Computed values

| Crystal | Method | Remark | Activation enthalpy at 298 K (from separated reactants, singlet path) [kJ/mol] |
|---|---|---|---|
| the gas-phase addition MoOCl4 + HBr → Mo(OH)BrCl4 | ωB97M-V//ωB97X-D3(BJ) | not checked against measurements | 115.5 |
| gas-phase reaction ZrCl$_{3}$I + HI → ZrCl$_{2}$I$_{2}$ + HCl | ωB97M-V//ωB97X-D3(BJ) | this method missed its lab check on activation energies | 40.5 |